DFT results

DFT-r2SCAN predicts that NiAs-type CuSn has a phonon-limited resistivity at room temperature along the most conductive direction (r2SCAN) of 5.43 μΩ-cm.
Boltzmann equation in the hybrid HSE06 predicts that high-temperature BaGeO3 (temperature: 300) has a mean phonon thermal conductivity at room temperature from Boltzmann transport with the HSE06 hybrid functional of 1.27 W/(m K), a LTC in the most thermally resistive direction at room temperature from the phonon Boltzmann equation at the HSE06 level of 1.02 W/(m K), a κ_ph anisotropy ratio (max/min, 300 K, HSE06-BTE) of 1.52, an avg. phonon linewidth/frequency (300 K, BTE, HSE06) of 4.97 % and a κ_C/(κ_P + κ_C) at room temperature (phonon BTE, HSE06) of 21.97 %.